DFT results

| Crystal | Space group | Case | Functional | net atomic charge of Os from Bader analysis, lowest-energy state [e] | μ(Os) in the lowest-energy state [Bohr magnetons] | ΔV_rel (ground state) [Å^3] | Shortest Os–Si interatomic distance in the most stable configuration [Å] | Shortest Os–Nb interatomic distance in the most stable configuration [Å] |
|---|---|---|---|---|---|---|---|---|
| NbSi2 | P6222 | Os migration by the vacancy mechanism, on Nb's site, paired with a vacancy of Nb | r2SCAN | -1.08 | 0 | -11.5 | 2.56 | 3.21 |